| compound | space group | system | functional | remark | formation enthalpy [eV] |
|---|---|---|---|---|---|
| monoclinic Ti2VC2 | C2/m | neutral antisite vanadium on the titanium sublattice (4-fold site), 30-atom cell, chemical potentials of the pure elements | HSE06 hybrid DFT | doubtful: it includes the strain energy of another functional's geometry | 0.48 |
| tetragonal RbKCd2As2 | P4mm | neutral antisite rubidium on the potassium sublattice, 24-atom cell, chemical potentials of the pure elements | PET-OMAD-S (machine-learned potential) | - | 0.04 |
| Hf2Zr3N5 | I4/mmm | neutral Hf vacancy, 50-atom cell, from the pure elements | DFT (PBEsol) | - | 2.45 |
| Ta4WC2N3 | P3m1 | neutral N-on-C antisite (next to 6 Ta), 40-atom cell, from the pure elements | r2SCAN meta-GGA | - | -2.02 |
| tetragonal VRuIr6 | P4/mmm | neutral antisite iridium on the ruthenium sublattice, 32-atom cell, chemical potentials of the pure elements | PET-MAD-S 1.6 (machine-learned potential) | - | 0.18 |
| orthorhombic Zr2ZnSi | Amm2 | neutral silicon-site vacancy, 28-atom cell, chemical potentials of the pure elements | r2SCAN+rVV10 | - | 3.88 |
| monoclinic In3Ga5P7As | Cm | neutral indium-site vacancy (site 2 of 3), 32-atom cell, chemical potentials of the pure elements | DFT (PBEsol) | doubtful: it relaxed to a cell whose proportions differ from the given one's by over 8% | 3.71 |
| trigonal MgCd3SeTe3 | P3m1 | neutral cadmium-site vacancy (next to 1 Se and 3 Te), 32-atom cell, chemical potentials of the pure elements | SevenNet-l3i5 (machine-learned potential) | - | 1.61 |
| KMgCl3 | P4/mbm | neutral Cl vacancy (2-fold site), 40-atom cell, from the pure elements | MACE-MPA-0+D3(BJ) (machine-learned potential) | - | 3.21 |
| rhombohedral Sc2In2GaN5 | R3m | neutral scandium-site vacancy (site 1 of 2), 30-atom cell, chemical potentials of the pure elements | DFT (PBEsol) | - | 9.06 |
| orthorhombic Ca2Ni2GaC | Immm | neutral antisite gallium on the calcium sublattice, 24-atom cell, chemical potentials of the pure elements | HSE06 hybrid DFT | doubtful: it includes the strain energy of another functional's geometry | 1.81 |
| monoclinic Sc2C3N6 | C2/m | neutral nitrogen-site vacancy (site 1 of 3), 33-atom cell, chemical potentials of the pure elements | DFT (PBEsol) | - | 2.73 |